First-principles data

Within LDA, CdHg2Zn2Te5 (Cm) is found to have a shortest nearest-neighbor distance of 2.598 Å. Within LDA, Na2Cd3Se2S2 (Cmm2, #35) is found to have a harmonic mean of the directional hole effective masses of 0.338 m_e. The (1 1 0) surface of L10 PdNi (11.3 Å thick layer) was studied in GGA-PBE, where its density of states N(E) averaged over approximately E_F ± 0.2 eV equals 1.552 states/eV per atom, its spin polarization P close to the Fermi level equals -74.85 % and its maximum site-projected spin moment equals 0.884 μB. The point defect Sb(W) (site 2 of 4) in ordered WSe1.25Te0.75 (P3m1, #156) (1 out of 12) was studied in LDA, where its theoretical gap between the highest occupied and lowest unoccupied levels equals 0.000 eV. The (0001) surface of Ba3GaN3 (P6_3/m, #176) (8.5 Å thick layer) was studied in GGA-PBEsol, where its mean distance to the closest neighbouring atom equals 2.233 Å, its height difference between the highest and lowest nuclei in the film equals 5.732 Å and its shortest nearest-neighbor distance equals 1.918 Å. Within HSE06@PBE, HfOS (P2_13, #198) is found to have a theoretical bandgap energy of 4.10 eV. Within GGA-PBE, GaAl3As4 (P2/m) is found to have a density of states N(E) averaged over approximately E_F ± 0.4 eV of 0.330 states/eV per atom. alpha-Al2O3 (R-3c, #167) was studied in r²SCAN (remark: doubtful: it includes the strain energy of another functional's geometry), where its enthalpy of formation equals -3.37 eV atom⁻¹. In experiments on it, the formation enthalpy is -1669.8 kJ/mol (α, 298 K).